DFT results

crystal; case; method; remark; result
CH2 adsorbed on Mo(110) precovered with 6.2 Br per nm²; 1.12 nm² cell; rev-vdW-DF2; -; "q_Bader(ads) -0.75 e; Δφ on adsorption -0.04 eV; highest-frequency harmonic mode of the adsorbate 2991 cm⁻¹"
CHCHCCH adsorbed on Pt(111); -; rev-vdW-DF2; -; "q_Bader(ads) -0.17 e; ΔWF on adsorption, 1.29 nm² per adsorbate -0.73 eV; highest-frequency harmonic mode of the adsorbate 3033 cm⁻¹"
SiHOC(CH3)(CHC(CH3)(O)) on the (100) surface of iridium; -; rev-vdW-DF2; -; "q_Bader(ads) 0.32 e; ΔWF on adsorption, 1.19 nm² per adsorbate -0.68 eV; highest-frequency harmonic mode of the adsorbate 3044 cm⁻¹"
ClF3 on GaN(0001) terminated by a 3:1 mix of NH2 and NH3 on the top Ga atoms; coverage 0.95 per nm², intact; r2SCAN+rVV10; "the slab has an unscreened polarization field; at best metastable, as a reacted form is lower in r2SCAN+rVV10"; "total Bader charge summed over the adsorbate atoms, net of nuclear charge -0.44 e; vacuum-level change caused by the adsorbate 1.46 eV"
atomic I adsorbed on Co/Si-terminated CoSi(100) precovered with 0.6 iPr-dad per nm²; 1.56 nm² cell, iPr-dad: 1,4-diisopropyl-1,4-diazabutadiene; rev-vdW-DF2; -; "q_Bader(ads) -0.39 e; Δφ on adsorption 0.34 eV; highest-frequency harmonic mode of the adsorbate 112 cm⁻¹"
EtOH adsorbed on fluorinated bixbyite Y2O3(111), with 9.3 F per nm²; coverage 0.52 per nm², intact; r2SCAN+rVV10; one of several forms of this termination; "total Bader charge summed over the adsorbate atoms, net of nuclear charge 0.03 e; vacuum-level change caused by the adsorbate -0.38 eV"
Ta(NtBu)(NEt2)3 adsorbed on a free monolayer of WS2; coverage 0.72 per nm², intact; r2SCAN+rVV10; -; "total Bader charge summed over the adsorbate atoms, net of nuclear charge 0.01 e; vacuum-level change caused by the adsorbate -0.24 eV"
CH3* on Al/Ir-terminated IrAl(110) precovered with 9.8 Al*/nm²; 1.02 nm² cell; rev-vdW-DF2; the search may have missed a lower arrangement of the layer; "q_Bader(ads) -0.73 e; Δφ on adsorption 0.05 eV; highest-frequency harmonic mode of the adsorbate 3012 cm⁻¹"
SiCl2OCH3/HfSi(210) (Si termination, lattice parameters b < c < a); -; rev-vdW-DF2; -; "q_Bader(ads) -0.79 e; ΔWF on adsorption, 1.07 nm² per adsorbate 0.09 eV; highest-frequency harmonic mode of the adsorbate 3047 cm⁻¹"
Cl2 adsorbed on fluorinated anatase TiO2(101), with 5.2 terminal F and 5.2 bridging F per nm²; coverage 0.86 per nm², intact; r2SCAN+rVV10; -; "total Bader charge summed over the adsorbate atoms, net of nuclear charge 0.02 e; vacuum-level change caused by the adsorbate -0.03 eV"
SiH3SiHSiH3* on Si-terminated NiSi2(111) precovered by CH2CHCH2* at 5.2 nm⁻²; 1.15 nm² cell; rev-vdW-DF2; "the surface itself rearranges; the layer has a lower arrangement that the search missed; the search may have missed a lower arrangement of the layer"; "q_Bader(ads) -0.08 e; Δφ on adsorption 0.29 eV; highest-frequency harmonic mode of the adsorbate 2196 cm⁻¹"
Al(CH3CH(CH2)CH3)3 adsorbed on Al/Sc-terminated Al3Sc(111) precovered with 10.3 Sc per nm²; 2.03 nm² cell; rev-vdW-DF2; the surface itself rearranges; "q_Bader(ads) -1.94 e; Δφ on adsorption -0.59 eV; highest-frequency harmonic mode of the adsorbate 3015 cm⁻¹"